1. Pb$_3$Sn$_3$SeS$_5$ (space group No. 8): r²SCAN (remark: without LO-TO splitting) top zone-centre optical mode 237 cm⁻¹
2. Mg$_2$SiTe$_2$Se$_2$ (space group No. 42): PBEsol mean high-frequency relative permittivity 6.062, mean long-wavelength refractive index 2.462
3. ordered Rb$_{0.75}$K$_{0.25}$H (space group No. 65): OFR2 (remark: doubtful) hole effective mass (harmonic mean over directions) 0.994 m_e
4. Na2Bi2O2SSe (space group P4mm), +1.5% uniaxial strain along [001]: LDA energy difference ΔE with respect to the unstrained lattice 0.930 meV per atom, uniaxial tensile stress (negative in compression) 1.075 GPa
5. Ba$_2$AlAsO$_6$ (space group No. 225): SevenNet-0 (machine-learned potential) volume 12.5 Å³ per atom
6. Y$_2$LuAlO (space group No. 123): PBEsol (remark: doubtful: the cell and its end members may not have kept one structure) mixing enthalpy with respect to Pm$\bar{3}$m Y$_3$AlO and Pm$\bar{3}$m Lu$_3$AlO 0.176 meV per atom
7. PtAg$_5$ (space group No. 65): PBEsol compression modulus 141 GPa
8. half-Heusler HfPtGe, +2.4% biaxial strain parallel to (111): B3PW91 calculated energy band gap 1.78 eV